Computed values

Q: What does r²SCAN+rVV10 and r²SCAN give for Ag3VSe2S2 [Cmm2, no. 35]?
A: The Raman shift Δν̃ of the most intense peak is 250 cm-1, the area fraction of the most intense Raman line in per cent is 22, the scattering efficiency of the most intense Raman band is 1500 ×10⁻⁹ per cm per sr, the Raman scattering efficiency dS/dΩ summed over all modes is 7000 ×10⁻⁹ per cm per sr and the directionally averaged high-frequency permittivity is 5.90.